r2SCAN with HSE06 band edges gives F_S in AcSF [No. 129] (in the growth that favours it most) a formation energy at the VBM for charge state +1 of -2.39 eV and a formation energy at the VBM for charge state 0 of 0.51 eV.

r2SCAN with HSE06 band edges predicts that Al_Be in Cd₃BeS₄ [No. 215] (in the growth that favours it most) has a formation energy at the VBM for charge state +1 of -2.30 eV, a formation energy at the VBM for charge state 0 of 0.42 eV and a formation energy at the VBM for charge state -1 of 3.97 eV.

r2SCAN with HSE06 band edges gives interstitial H in La2SiO5 [C2/c] (in the growth that favours it most) a formation energy at the VBM for charge state +1 of -2.09 eV and a formation energy at the VBM for charge state -1 of 4.82 eV.

r2SCAN+rVV10 with HSE06 band edges predicts that V_Ba in ordered BaSe₀.₂₅S₀.₇₅ [No. 65] (site 4j at 0 0.25 0.5, in the growth that favours it most) (remark: further charges may be stable) has a formation energy at the VBM for charge state +3 of 1.19 eV, a formation energy at the VBM for charge state +2 of 1.16 eV, a formation energy at the VBM for charge state +1 of 2.22 eV, a formation energy at the VBM for charge state 0 of 3.31 eV, a formation energy at the VBM for charge state -1 of 3.44 eV and a formation energy at the VBM for charge state -2 of 4.50 eV.